With r²SCAN + T-matrix and Boltzmann transport, we obtain for the As_i defect in 3C-silicon carbide (charge +5, defect conc. 1E20 cm-3, w/o free-carrier scattering) (remark: this method missed its lab check on dopants that give free carriers; the defect's scattering is probably a little low) a mean phonon-defect scattering rate from the force-constant change alone (2 THz) of 0.12 ns⁻¹, a mean phonon-defect scattering rate from the force-constant change alone (3 THz) of 0.78 ns⁻¹, a mean phonon-defect scattering rate from the force-constant change alone (4 THz) of 3.3 ns⁻¹, a mean phonon-defect scattering rate from the force-constant change alone (6 THz) of 25 ns⁻¹, a mean phonon-defect scattering rate from the force-constant change alone (8 THz) of 170 ns⁻¹ and a mean phonon-defect scattering rate from the force-constant change alone (12 THz) of 270 ns⁻¹.
Calculations on Ca on C's site in C (Fd-3m) (charge -2, no free-carrier scattering, 1e20 defects/cm³) with HSE06 (partly with r²SCAN force constants) + T-matrix and Boltzmann transport (remark: the same calculation in r2SCAN missed its lab check on dopants that give free carriers; from a small supercell, whose images affect the defect strongly) yield a mean phonon-defect scattering rate from the force-constant change alone (4 THz) of 15 ns⁻¹, a mean phonon-defect scattering rate from the force-constant change alone (6 THz) of 1200 ns⁻¹, a mean phonon-defect scattering rate from the force-constant change alone (8 THz) of 72 ns⁻¹, a mean phonon-defect scattering rate from the force-constant change alone (12 THz) of 68 ns⁻¹, a mean phonon-defect scattering rate from the force-constant change alone (16 THz) of 150 ns⁻¹ and a mean phonon-defect scattering rate from the force-constant change alone (24 THz) of 130 ns⁻¹.
With HSE06 (partly with r²SCAN force constants) + T-matrix and Boltzmann transport, we obtain for the C_i defect in Si (silicon) (neutral defects at 1e20 cm⁻³) (remark: the same calculation in r2SCAN missed its lab check; rough, as its electronic state depends on the k-points; rough, as an atom is too loosely held to be harmonic) a mean phonon-defect scattering rate from the force-constant change alone (1 THz) of 0.66 ns⁻¹, a mean phonon-defect scattering rate from the force-constant change alone (1.5 THz) of 4.6 ns⁻¹, a mean phonon-defect scattering rate from the force-constant change alone (2 THz) of 27 ns⁻¹, a mean phonon-defect scattering rate from the force-constant change alone (3 THz) of 240 ns⁻¹, a mean phonon-defect scattering rate from the force-constant change alone (4 THz) of 140 ns⁻¹ and a mean phonon-defect scattering rate from the force-constant change alone (6 THz) of 86 ns⁻¹.
Calculations on the P_O defect in α-aluminum oxide (defect charge +5, off-center P resembling an interstitial next to a vacancy, scattering by free carriers excluded, 1e20 defects per cm³) with r²SCAN + T-matrix and Boltzmann transport (remark: this method missed its lab check on dopants that give free carriers; the defect's scattering is probably a little low) yield a mean phonon-defect scattering rate from the force-constant change alone (2 THz) of 4.5 ns⁻¹, a mean phonon-defect scattering rate from the force-constant change alone (3 THz) of 27 ns⁻¹, a mean phonon-defect scattering rate from the force-constant change alone (4 THz) of 150 ns⁻¹, a mean phonon-defect scattering rate from the force-constant change alone (6 THz) of 370 ns⁻¹, a mean phonon-defect scattering rate from the force-constant change alone (8 THz) of 330 ns⁻¹ and a mean phonon-defect scattering rate from the force-constant change alone (12 THz) of 310 ns⁻¹.
With PBEsol (partly with r²SCAN force constants) + T-matrix and Boltzmann transport, we obtain for the As_Ga defect in alpha-gallium(III) oxide (R-3c) (charge +2, defect conc. 1E20 cm-3, w/o free-carrier scattering) (remark: the same calculation in r2SCAN missed its lab check on dopants that give free carriers; the defect's scattering is probably a little low) a mean phonon-defect scattering rate from the force-constant change alone (1.5 THz) of 0.51 ns⁻¹, a mean phonon-defect scattering rate from the force-constant change alone (2 THz) of 2.1 ns⁻¹, a mean phonon-defect scattering rate from the force-constant change alone (3 THz) of 24 ns⁻¹, a mean phonon-defect scattering rate from the force-constant change alone (4 THz) of 55 ns⁻¹, a mean phonon-defect scattering rate from the force-constant change alone (6 THz) of 54 ns⁻¹ and a mean phonon-defect scattering rate from the force-constant change alone (8 THz) of 88 ns⁻¹.
With r²SCAN + T-matrix and Boltzmann transport, we obtain for interstitial Ni in zinc-blende BP (F-43m) (neutral, 1e20 defects/cm³) (remark: this method missed its lab check) a mean phonon-defect scattering rate from the force-constant change alone (1.5 THz) of 0.12 ns⁻¹, a mean phonon-defect scattering rate from the force-constant change alone (2 THz) of 0.40 ns⁻¹, a mean phonon-defect scattering rate from the force-constant change alone (3 THz) of 2.5 ns⁻¹, a mean phonon-defect scattering rate from the force-constant change alone (4 THz) of 11 ns⁻¹, a mean phonon-defect scattering rate from the force-constant change alone (6 THz) of 110 ns⁻¹ and a mean phonon-defect scattering rate from the force-constant change alone (8 THz) of 70 ns⁻¹.
With PBEsol (partly with r²SCAN force constants) + T-matrix and Boltzmann transport, we obtain for the Mg_B defect in cubic boron arsenide (F-43m) (charge -1, defect conc. 1E20 cm-3, w/o free-carrier scattering) (remark: the same calculation in r2SCAN missed its lab check on dopants that give free carriers) a mean phonon-defect scattering rate from the force-constant change alone (1.5 THz) of 0.84 ns⁻¹, a mean phonon-defect scattering rate from the force-constant change alone (2 THz) of 3.5 ns⁻¹, a mean phonon-defect scattering rate from the force-constant change alone (3 THz) of 180 ns⁻¹, a mean phonon-defect scattering rate from the force-constant change alone (4 THz) of 130 ns⁻¹, a mean phonon-defect scattering rate from the force-constant change alone (6 THz) of 70 ns⁻¹ and a mean phonon-defect scattering rate from the force-constant change alone (8 THz) of 55 ns⁻¹.
Calculations on the S_N defect in AlN (aluminum nitride) (charge +1, defect conc. 1E20 cm-3, w/o free-carrier scattering) with PBEsol (partly with r²SCAN force constants) + T-matrix and Boltzmann transport (remark: the same calculation in r2SCAN missed its lab check on dopants that give free carriers; the defect's scattering is probably a little low) yield a mean phonon-defect scattering rate from the force-constant change alone (2 THz) of 0.17 ns⁻¹, a mean phonon-defect scattering rate from the force-constant change alone (3 THz) of 1.1 ns⁻¹, a mean phonon-defect scattering rate from the force-constant change alone (4 THz) of 5.7 ns⁻¹, a mean phonon-defect scattering rate from the force-constant change alone (6 THz) of 95 ns⁻¹, a mean phonon-defect scattering rate from the force-constant change alone (8 THz) of 91 ns⁻¹ and a mean phonon-defect scattering rate from the force-constant change alone (12 THz) of 54 ns⁻¹.
With HSE06 (partly with r²SCAN force constants) + T-matrix and Boltzmann transport, we obtain for the Ir_Ga defect in GaN (gallium nitride) (charge +2, defect conc. 1E20 cm-3, w/o free-carrier scattering) (remark: the same calculation in r2SCAN missed its lab check on dopants that give free carriers; the defect's scattering is probably a little low; from a small supercell, whose images affect the defect strongly) a mean phonon-defect scattering rate from the force-constant change alone (1 THz) of 0.031 ns⁻¹, a mean phonon-defect scattering rate from the force-constant change alone (1.5 THz) of 0.18 ns⁻¹, a mean phonon-defect scattering rate from the force-constant change alone (2 THz) of 0.71 ns⁻¹, a mean phonon-defect scattering rate from the force-constant change alone (3 THz) of 8.8 ns⁻¹, a mean phonon-defect scattering rate from the force-constant change alone (4 THz) of 66 ns⁻¹ and a mean phonon-defect scattering rate from the force-constant change alone (6 THz) of 50 ns⁻¹.
With HSE06 (partly with r²SCAN force constants) + T-matrix and Boltzmann transport, we obtain for the Al_i defect in MgO (magnesium oxide) (charge +3, defect conc. 1E20 cm-3, w/o free-carrier scattering) (remark: the same calculation in r2SCAN missed its lab check on dopants that give free carriers; the defect's scattering is probably a little low) a mean phonon-defect scattering rate from the force-constant change alone (2 THz) of 94 ns⁻¹, a mean phonon-defect scattering rate from the force-constant change alone (3 THz) of 400 ns⁻¹, a mean phonon-defect scattering rate from the force-constant change alone (4 THz) of 430 ns⁻¹, a mean phonon-defect scattering rate from the force-constant change alone (6 THz) of 280 ns⁻¹, a mean phonon-defect scattering rate from the force-constant change alone (8 THz) of 270 ns⁻¹ and a mean phonon-defect scattering rate from the force-constant change alone (12 THz) of 340 ns⁻¹.
Calculations on the Ga_Ge defect in zinc-blende GeSi (ordered model, q = -1, n_def = 1×10²⁰ cm⁻³, without phonon-carrier scattering) with HSE06 (partly with r²SCAN force constants) + T-matrix and Boltzmann transport (remark: the same calculation in r2SCAN missed its lab check on dopants that give free carriers; the real, disordered material conducts heat much less well) yield a mean phonon-defect scattering rate from the force-constant change alone (0.5 THz) of 0.0011 ns⁻¹, a mean phonon-defect scattering rate from the force-constant change alone (1 THz) of 0.017 ns⁻¹, a mean phonon-defect scattering rate from the force-constant change alone (1.5 THz) of 0.089 ns⁻¹, a mean phonon-defect scattering rate from the force-constant change alone (2 THz) of 0.41 ns⁻¹, a mean phonon-defect scattering rate from the force-constant change alone (3 THz) of 13 ns⁻¹ and a mean phonon-defect scattering rate from the force-constant change alone (4 THz) of 11 ns⁻¹.
With HSE06 (partly with r²SCAN force constants) + T-matrix and Boltzmann transport, we obtain for the Te_Sb defect in AlSb (aluminum antimonide) (charge +1, defect conc. 1E20 cm-3, w/o free-carrier scattering) (remark: the same calculation in r2SCAN missed its lab check on dopants that give free carriers; the defect's scattering is probably a little low) a mean phonon-defect scattering rate from the force-constant change alone (0.5 THz) of 0.0018 ns⁻¹, a mean phonon-defect scattering rate from the force-constant change alone (1 THz) of 0.035 ns⁻¹, a mean phonon-defect scattering rate from the force-constant change alone (1.5 THz) of 0.50 ns⁻¹, a mean phonon-defect scattering rate from the force-constant change alone (2 THz) of 2.9 ns⁻¹ and a mean phonon-defect scattering rate from the force-constant change alone (3 THz) of 2.2 ns⁻¹.